Simulation summary

With DFT (r2SCAN), we obtain for interstitial chlorine in orthorhombic perovskite SrNbO3 (remark: with the framework broken) a binding energy of a single interstitial Cl atom of -1.11 eV.
Calculations on Bi3SbS6 (space group Pmc21) with r2SCAN+rVV10 yield a rigidity modulus of 16 GPa and an E of 43 GPa.